* aqueous conversion of [VO(C6H4O2)(H2O)3] (distorted octahedral, doublet, ligand bound by 2 phenolic O) to [VO(C6H4O2)(H2O)2] (square pyramidal, doublet, ligand bound by 2 phenolic O), balanced by liquid water; ligand, in any protonation state: catecholate: LC-ωPBE-D3(BJ)/SMD//B3LYP-D4 with no outer waters (remark: not checked against measurements) standard-state Gibbs free energy change (25 °C) -8.6 kJ mol⁻¹
* the aqueous conversion of [Fe(C2O4)(OH)(H2O)3]⁻ (octahedral, quintet, ligand bound by 2 carboxyl O) to [Fe(C2O4)(OH)(H2O)2]⁻ (trigonal bipyramidal, quintet, ligand bound by 2 carboxyl O), balanced by liquid water; ligand, in any protonation state: oxalate: ωB97M-V/SMD//B3LYP-D4 with 12 explicit outer waters and a learned potential's vibrations (remark: not checked against measurements; unsure by about 10 kJ/mol) standard-state Gibbs free energy change (25 °C) 12.0 kJ mol⁻¹
* aqueous conversion of [Pb(C2H7NO)(OH)]⁺ (distorted trigonal pyramidal, singlet, ligand bound by 1 alcohol OH and 1 amine N, protonated at coordinated alcohol O) to [Pb(C2H7NO)(OH)(H2O)]⁺ (trigonal pyramidal, singlet, ligand bound by 1 amine N, protonated at alcohol O), balanced by liquid water; ligand, in any protonation state: ethanolamine: ωB97M-V/SMD//B3LYP-D4 with no outer waters (remark: not checked against measurements) standard-state Gibbs free energy change (25 °C) 8.1 kJ mol⁻¹
* the aqueous conversion of [Ce(C5HF6O2)(H2O)6]²⁺ (square antiprismatic, doublet, ligand bound by 2 carbonyl O) to [Ce(C5HF6O2)(H2O)5]²⁺ (pentagonal bipyramidal, doublet, ligand bound by 2 carbonyl O), balanced by liquid water; ligand, in any protonation state: hexafluoroacetylacetonate: LC-ωPBE-D3(BJ)/SMD//B3LYP-D4 with no outer waters (remark: not checked against measurements) standard-state Gibbs free energy change (25 °C) 8.0 kJ mol⁻¹
* aqueous conversion of [Pt(C3H2O4)(OH)(H2O)]⁻ (square planar, singlet, ligand bound by 2 carboxyl O) to [Pt(C3H3O4)(OH)2(H2O)]⁻ (square planar, singlet, ligand bound by 1 carboxyl O, protonated at carboxyl O), balanced by liquid water; ligand, in any protonation state: malonate: PBE0-D3(BJ)/SMD//B3LYP-D4 with no outer waters (remark: not checked against measurements) standard-state Gibbs free energy change (25 °C) 31.0 kJ mol⁻¹
* the aqueous conversion of [Zr(C2H4NO2)(C2H5NO2)(OH)(H2O)3]²⁺ (pentagonal bipyramidal, singlet, ligand bound by 1 amine N and 2 carboxyl O, protonated at amine N) to [Zr(C2H5NO2)2(OH)2(H2O)2]²⁺ (pentagonal bipyramidal, singlet, ligand bound by 3 carboxyl O, protonated at amine N ×2), balanced by liquid water; ligand, in any protonation state: glycinate: ωB97M-V/SMD//B3LYP-D4 with 12 explicit outer waters and a learned potential's vibrations (remark: not checked against measurements; unsure by about 10 kJ/mol) standard-state Gibbs free energy change (25 °C) 18.0 kJ mol⁻¹
* aqueous conversion of [Fe(C4H5O6)(H2O)4]⁺ (octahedral, quintet, ligand bound by 1 alcohol OH and 1 carboxyl O, protonated at alcohol O, carboxyl O and coordinated alcohol O) to [Fe(C4H5O6)(H2O)5]⁺ (octahedral, quintet, ligand bound by 1 carboxyl O, protonated at alcohol O ×2 and carboxyl O), balanced by liquid water; ligand, in any protonation state: L-tartrate: PBE0-D3(BJ)/SMD//B3LYP-D4 with no outer waters (remark: not checked against measurements) standard-state Gibbs free energy change (25 °C) 1.0 kJ mol⁻¹
* aqueous conversion of [Fe(C6H6NO6)(H2O)2] (distorted octahedral, sextet, ligand bound by 1 amine N and 3 carboxyl O) to [Fe(C6H6NO6)(H2O)] (trigonal bipyramidal, sextet, ligand bound by 1 amine N and 3 carboxyl O), balanced by liquid water; ligand, in any protonation state: nitrilotriacetate: r2SCAN-D4/SMD//B3LYP-D4 with no outer waters (remark: not checked against measurements) standard-state Gibbs free energy change (25 °C) 12.5 kJ mol⁻¹
* aqueous conversion of [Cd(C2H8N2)(OH)(H2O)3]⁺ (octahedral, singlet, ligand bound by 2 amine N) to [Cd(C2H8N2)(OH)(H2O)2]⁺ (trigonal bipyramidal, singlet, ligand bound by 2 amine N), balanced by liquid water; ligand, in any protonation state: ethylenediamine: ωB97M-V/SMD//B3LYP-D4 with 12 explicit outer waters and a learned potential's vibrations (remark: not checked against measurements; unsure by about 10 kJ/mol) standard-state Gibbs free energy change (25 °C) 21.0 kJ mol⁻¹
* aqueous conversion of [Cd(CH2N5)2(H2O)4] (octahedral, singlet, ligand bound by 2 ring N) to [Cd(CH2N5)2(H2O)3] (square pyramidal, singlet, ligand bound by 2 ring N), balanced by liquid water; ligand, in any protonation state: 5-aminotetrazolate: ωB97M-V/SMD//B3LYP-D4 with 12 explicit outer waters and a learned potential's vibrations (remark: not checked against measurements; unsure by about 10 kJ/mol) standard-state Gibbs free energy change (25 °C) 12.0 kJ mol⁻¹
* aqueous conversion of [Ba(C5H7O2)(H2O)7]⁺ (distorted capped square antiprismatic, singlet, ligand bound by 2 carbonyl O) to [Ba(C5H7O2)(H2O)5]⁺ (pentagonal bipyramidal, singlet, ligand bound by 2 carbonyl O), balanced by liquid water; ligand, in any protonation state: acetylacetonate: LC-ωPBE-D3(BJ)/SMD//B3LYP-D4 with no outer waters (remark: not checked against measurements) standard-state Gibbs free energy change (25 °C) -13.8 kJ mol⁻¹
* aqueous conversion of [Pt(CH2N5)2(H2O)2] (square planar, singlet, ligand bound by 2 ring N) to [Pt(CH2N5)(CH3N5)(OH)(H2O)] (square planar, singlet, ligand bound by 2 ring N, protonated at ring N), balanced by liquid water; ligand, in any protonation state: 5-aminotetrazolate: r2SCAN-D4/SMD//B3LYP-D4 with no outer waters (remark: not checked against measurements) standard-state Gibbs free energy change (25 °C) -5.5 kJ mol⁻¹
* the aqueous conversion of [Fe(C3H3O4)(H2O)5]⁺ (octahedral, quintet, ligand bound by 1 carboxyl O, protonated at carboxyl O) to [Fe(C3H3O4)(H2O)4]⁺ (octahedral, quintet, ligand bound by 2 carboxyl O, protonated at carboxyl O), balanced by liquid water; ligand, in any protonation state: malonate: ωB97M-V/SMD//B3LYP-D4 with 12 explicit outer waters and a learned potential's vibrations (remark: not checked against measurements; unsure by about 10 kJ/mol) standard-state Gibbs free energy change (25 °C) 8.0 kJ mol⁻¹
* the aqueous conversion of [Ce(C5H7O2)(OH)(H2O)6]²⁺ (tricapped trigonal prismatic, singlet, ligand bound by 2 carbonyl O) to [Ce(C5H7O2)(OH)(H2O)5]²⁺ (dodecahedral, singlet, ligand bound by 2 carbonyl O), balanced by liquid water; ligand, in any protonation state: acetylacetonate: ωB97M-V/SMD//B3LYP-D4 with no outer waters (remark: not checked against measurements) standard-state Gibbs free energy change (25 °C) -9.2 kJ mol⁻¹
* aqueous conversion of [Bi(NH3)3(H2O)5]³⁺ (distorted dodecahedral, singlet) to [Bi(NH3)3(H2O)3]³⁺ (octahedral, singlet), atom balance closed with H2O(liq): ωB97M-V/SMD//B3LYP-D4 with no outer waters (remark: not checked against measurements) standard-state Gibbs free energy change (25 °C) -7.2 kJ mol⁻¹
* the aqueous conversion of [Zn(CH2N5)(OH)(H2O)3] (distorted trigonal bipyramidal, singlet, ligand bound by 1 ring N) to [Zn(CH3N5)(OH)2(H2O)] (tetrahedral, singlet, ligand bound by 1 ring N, protonated at ring N), balanced by liquid water; ligand, in any protonation state: 5-aminotetrazolate: PBE0-D3(BJ)/SMD//B3LYP-D4 with no outer waters (remark: not checked against measurements) standard-state Gibbs free energy change (25 °C) 5.0 kJ mol⁻¹